Simulation summary

With PET-OMat-S (machine-learned potential), we obtain for Ir2PtNiAl4 (space group Pm) a G_Hill of 76.04 GPa, an E_VRH of 200.0 GPa, a VRH Poisson's ratio of 0.315, a longitudinal acoustic velocity (polycrystalline average) of 5.033 km s⁻¹, an isotropic aggregate VS of 2.616 km s⁻¹ and an elastic-constant Debye temperature TD of 362.2 K.
Calculations on PbTaCSn (space group R3m, no. 160) with DFT-LDA yield a cell volume per atom of 21 Å³ per atom.